{"compound": "Zr6C3O2", "space_group": "C2/m", "system": "(110) surface, 4.7 Å film", "method": "LDA", "remark": "doubtful: it includes the strain energy of another functional's geometry", "surface energy [J/m²]": 2.8}
{"compound": "(110) CrMn₂Si surface", "space_group": "P4/mmm", "system": "5.9 Å thin film", "method": "WC", "remark": "doubtful", "net magnetic moment [μB per atom]": 0.4}
{"compound": "Ni4Zn3Ge", "space_group": "Fmmm", "method": "r2SCAN", "density of states within about 0.4 eV of the Fermi level [states/eV per atom]": 0.459}
{"compound": "La₃AgSnSe₇", "space_group": "P6₃", "system": "I-for-Se substitution (site 2 of 3), substitution level 1/14", "method": "M08-SO", "remark": "doubtful: the run may have ended in a false, metastable or unconverged electronic or spin state", "calculated widest gap near the Fermi level [eV]": 1.466, "calculated gap between filled and empty levels [eV]": 0.000, "net spin moment of the cell [μB]": 0.000, "largest spin moment on one atom [μB]": 0.000}
{"compound": "KCN₄HO₅", "space_group": "Cc", "system": "neutral N-site vacancy (site 3 of 4), cell size N_atoms = 24", "method": "vdW-DF2", "net spin moment of the cell [μB]": 1, "largest spin moment on one atom [μB]": 0.413}
{"compound": "TiCo₂Ni₃Al₄", "space_group": "P4mm", "system": "Pb-for-Al substitution (site 3 of 4), substitution level 1/16", "method": "AM05", "density of states within about 0.4 eV of the Fermi level [states/eV per atom]": 0.691}
{"compound": "SnSi₈C", "space_group": "Cm", "system": "neutral Si-site vacancy (site 1 of 8), 30 atoms per supercell, pure elements as reference", "method": "HSE06", "remark": "doubtful: it includes the strain energy of another functional's geometry", "formation energy [eV]": 1.6}
{"compound": "TiAlN", "space_group": "I-4m2", "method": "LDA", "density of states within about 0.2 eV of the Fermi level [states/eV per atom]": 0.671}